Calculated properties

With ωB97M-V/SMD//B3LYP-D4, we obtain for the first transition state in the aqueous cleavage of the Si-Si bond of Si(OH)3-SiH3 (a cluster model of silicon) by OH⁻ (1 further explicit water, etchant at 1 mol/L, associative path; at this point: Si-O forms and H transfer) a Si–Si(leaving group) Wiberg bond index of 0.88, an intrinsic atomic orbital (IAO) charge on the Si center of 1.54 e, a charge of the departing Si atom in the intrinsic atomic orbital basis of 0.26 e and a Wiberg bond order of the Si–O bond being formed of 0.22.

With B2GP-PLYP-D3(BJ)//ωB97X-D3(BJ), we obtain for the gas-phase dissociative electron attachment e⁻ + MeSO3H → CH3SO3⁻ + H (parent molecule: methanesulfonic acid) (remark: not checked against measurements) an E_th (thermochemical, 0 K) of 0.13 eV.

With rev-vdW-DF2, we obtain for Ni(CH3C(O)CHC(CH2)O)(acac) adsorbed on Ni/Si-terminated NiSi(111) (acac: acetylacetonate) (remark: close to its periodic image, so may depend on the cell's size) a Bader net charge Q_ads of -3.08 e, a ΔΦ (after minus before adsorption) at one adsorbate per 1.54 nm² of -0.82 eV and a highest harmonic wavenumber of the adsorbate of 3105 cm⁻¹.

Calculations on an O atom (in CO; bonded to C) of reacted tricarbonyl(2,3-dimethylbutadiene)ruthenium (split into C8H10O2Ru (on W) and CO (on W)) on pristine W(110) (adsorbed at an areal density of 0.88/nm²) with r2SCAN on r2SCAN+rVV10 geometries (remark: other products may be lower) yield a Q_Bader of O (ground state) of -1.14 e, a Bader charge of O with the core hole (hole charge included) of -0.76 e and a gain in QTAIM electron population of the adsorbate due to the core hole (exaggerates the charge transfer) of 0.98.

Calculations on an interface-adjacent H interstitial in the SiO₂/GaN(1-100) heterostructure (5.7 Å into the GaN from interface 1, bonded to 1 Ga + 1 N at charge +1, bonded to 3 Ga at charge -1) with HSE06 (remark: one site in one model; a metastable level; the H stays a proton, with its electrons on the stack's own atoms; this method missed its lab check) yield an ε(0/-1) − E_VBM, GaN of 2.18 eV, a thermodynamic transition level (0/-1), energy below the conduction band edge of GaN of 1.03 eV, a (0/-1) charge transition level above the a-SiO₂ VBM of 3.07 eV and a trap depth below the conduction band of amorphous SiO₂, 0/-1 transition of 4.40 eV.

Calculations on an O atom (bonded to 2 In, 1 Ga and 1 Zn; 3.21 Å from the defect) at an O vacancy holding one H (charge -1; as H on metal; the missing O was bonded to 1 In and 2 Ga; nearest metals Ga at 2.0 Å, In at 2.1 Å, Ga at 2.2 Å, Ga at 2.6 Å and Ga at 3.4 Å) in amorphous mixed oxide of indium, gallium and zinc in the atomic proportions 2:3:1 with r2SCAN (remark: such values missed their lab check; a learned potential made the glass; it may ionize in a larger cell; metals trap two of the electrons, and in HSE06 such forms are almost never as stable as charge +1) yield a C_Q(¹⁷O) of -3.42 MHz and an asymmetry η_Q of the quadrupole coupling tensor of 0.52.

With PBEsol, we obtain for a free-standing 2.97 nm thick (0001) film of Co in P63/mmc (15 atomic layers) a highest atom-resolved magnetic moment of 1.68 Bohr magnetons, a lowest site magnetic moment (largest moment taken as positive) of 1.56 Bohr magnetons and a summed site magnetic moments Σm_i per 15-atom cell of 23.74 Bohr magnetons.

With RPBE, we obtain for a P substitutional (P_Ni) in nickel (Ni) in Fm-3m, no. 225 (remark: this method missed its lab check) an elastic dipole P, with P_ij = P δ_ij (positive for expansion of the host) of -1.4 eV.

With RPBE//rev-vdW-DF2, we obtain for CH₂OH on ethylbenzene-modified Ru(10-15) (1.8 ethylbenzene molecules nm⁻²) (1.69 nm² cell, PhEt: ethylbenzene) (remark: the same calculation in rev-vdW-DF2 missed its lab check on clean surfaces) a ΔE_form with CH₄, H₂O and H₂ gases as the energy reference of 1.47 eV.

Calculations on gaseous Hf(NCO)2 (name: bis(isocyanato)hafnium) with binary-encounter-Bethe (BEB) theory on Hartree-Fock orbitals with an ωB97M-V threshold (remark: not checked against measurements; Hartree-Fock's electronic state may differ from DFT's) yield a total cross section for ionization by electron impact at 50 eV of 11.4 Å², a total cross section for ionization by electron impact at 70 eV of 12.4 Å², a total cross section for ionization by electron impact at 100 eV of 12.4 Å², a total cross section for ionization by electron impact at 200 eV of 10.2 Å², a total cross section for ionization by electron impact at 500 eV of 6.26 Å² and a total cross section for ionization by electron impact at 1000 eV of 3.87 Å².

With LDA, we obtain for Mg-doped polar orthorhombic HfO₂ (Pca2₁) with Mg on 9.38% of cation sites and charge-compensating vacancies on 4.69% of O sites (no applied stress, random alloy modelled by one Hf₂₉Mg₃O₆₁ SQS, single-domain, axis convention: 1 the longest axis, 3 parallel to P on the fluorite-referenced branch) (remark: not checked against measurements) a piezoelectric tensor component e31 of 1.03 C/m², a piezoelectric tensor component e32 of -1.27 C/m², a piezoelectric tensor component e15 of 0.71 C/m² and a piezoelectric tensor component e24 of 1.11 C/m².

Calculations on gaseous AsClBr⁻ (anion of: bromochloroarsenic) with ωB97M-V//ωB97X-D3(BJ) (remark: a ground state's spin is unsure) yield a spin degeneracy of the electronic ground state of 1.

With scalar-relativistic CCSD(T), we obtain for the bromine–thallium neutral-atom pair in isolation (energies in the center-of-mass system, classical scattering by the repulsive branch of the lowest state identified) (remark: not checked against measurements) a transport cross section at 100 eV of 5.23 Å², a transport cross section at 300 eV of 3.38 Å², a transport cross section at 1000 eV of 1.93 Å² and a transport cross section at 3000 eV of 1.05 Å².

Calculations on HfCl4 adsorbed on a full inhibitor layer of bis(dimethylamino)dimethylsilane (bound by SiMe2(NMe2)2 + H* → SiC4H12N* + C2H7N; 2.1 per nm²) on a-SiO₂ with a surface OH coverage of 4.1 per nm² (cell footprint 1.45 nm², gas pressure set to 10 Pa) with transition-state theory on optB88-vdW//r2SCAN+rVV10 (remark: not checked against measurements; one patch of a glass that a learned potential made; the slab has a lower form; with estimated vibrations) yield a log10 of the equilibrium fractional coverage by the intact molecule at 250 °C, ignoring reactions of -4.2.

With transition-state theory on optB88-vdW//r2SCAN+rVV10, we obtain for Mo(CO)6 adsorbed on 2×1 reconstruction of the Si₀.₅Ge₀.₅ (100) surface terminated with one hydrogen per dimerized atom (surface cell area 1.22 nm²) (remark: not checked against measurements; one random arrangement of the alloy) a decadic logarithm of the molecular desorption rate constant in s⁻¹ at 150 °C of 11.5 and a decadic logarithm of the molecular desorption rate constant in s⁻¹ at 250 °C of 12.5.

With scalar-relativistic CCSD(T), we obtain for the gallium–bromine neutral-atom pair in isolation (most stable electronic state found, E = 0 for the dissociated atoms) (remark: not checked against measurements) an interaction energy ΔE_int at 1.4 Å of 18.43 eV, an interaction energy ΔE_int at 1.5 Å of 10.54 eV, an interaction energy ΔE_int at 1.6 Å of 5.222 eV, an interaction energy ΔE_int at 1.8 Å of -0.686 eV and an interaction energy ΔE_int at 2 Å of -3.180 eV.

Calculations on a surface Ir atom (bonded to 9 Ir, and to N and Ta of the adsorbate; 0.2 Å above the adsorbate-free surface's top heavy atom) beside intact adsorbed Ta(NMe2)5 on pristine Ir(111) (adsorbed at an areal density of 0.98/nm²) with r2SCAN ΔSCF on r2SCAN+rVV10 geometries (remark: its lab check passed, but had no case like this; partly dissociated, with a bond stretched by over 18%) yield a binding energy of the Ir 4f7/2 photoemission line (zero at the Fermi level, calibrated using one measured line) of 60.67 eV, an Ir 4f7/2 relative binding energy (substrate line set to zero) of -0.13 eV, an Ir 4f7/2 CLS in the initial-state approximation, relative to the substrate peak of -0.29 eV and a final-state term of ΔE_B(Ir 4f7/2) relative to the substrate peak of 0.16 eV.

Calculations on substitutional Mg on the B site (Mg_B) in Al₇BN₈ in Cm, no. 8 (atomically ordered alloy) with r2SCAN with HSE06 band edges (remark: a further charge may be stable; this method missed its lab check) yield a most positive stable charge state of 0.00 e and a minimum stable charge state of -1 e.

With r2SCAN+rVV10, we obtain for an individual Cl atom on the (100) surface of Cu (remark: this method missed its lab check on barriers) an adatom migration barrier for hopping in the most favorable direction of 0.121 eV.

Calculations on gallium arsenide (GaAs) in F-43m, no. 216 (under [211] uniaxial tensile stress) with r2SCAN yield a volumetric strain at a tensile strain of 1% of 0.6 %, a volumetric strain at a tensile strain of 2.5% of 1.4 %, a volumetric strain at a tensile strain of 5% of 2.9 %, a volumetric strain at a tensile strain of 7.5% of 4.5 %, a volumetric strain at a tensile strain of 10% of 6.1 % and a volumetric strain at a tensile strain of 12.5% of 7.8 %.

With PBEsol (partly with r2SCAN force constants) + Boltzmann transport (3- and 4-phonon and isotope scattering), we obtain for ZnInGaO4 in R3m (ordered model, 300 K, relaxation-time approximation) (remark: the real, disordered material conducts heat much less well) a phonon MFP Λ at κ_cum/κ_L = 10% of 8.2 nm, a phonon MFP Λ at κ_cum/κ_L = 50% of 170 nm and a phonon MFP Λ at κ_cum/κ_L = 90% of 2200 nm.

With scalar-relativistic CCSD(T), we obtain for an isolated pair of neutral Si and Tc atoms (lowest electronic state found, head-on collision, by centre-of-mass energy) (remark: not checked against measurements) a turning-point distance for a collision energy of 1 eV of 1.676 angstrom, a turning-point distance for a collision energy of 3 eV of 1.609 angstrom, a turning-point distance for a collision energy of 10 eV of 1.460 angstrom, a turning-point distance for a collision energy of 30 eV of 1.256 angstrom, a turning-point distance for a collision energy of 100 eV of 1.002 angstrom and a turning-point distance for a collision energy of 300 eV of 0.762 angstrom.

Calculations on gaseous TiCl3Br⁺ (doublet, cation of: bromotrichlorotitanium) with ωB97X-D3(BJ) yield a maximum Hirshfeld atomic spin population for Cl of 0.31 and a Br Hirshfeld spin population of 0.71.

Calculations on the aqueous cleavage of the Ge-H bond of GeH(GeH3)2-H (a cluster model of germanium) by OH⁻ with N(CH3)4⁺ (adduct-free direct pathway, 1 M etchant as a preformed complex, 3 added explicit waters) with ωB97M-V/SMD//B3LYP-D4 (remark: this method missed its lab check; in ωB97M-V/SMD it lies below a neighboring minimum, so is no barrier from that side) yield a G_rel of the 2nd TS (H transfer, 25 °C, reference: reactants at infinite separation) of 108.3 kJ/mol.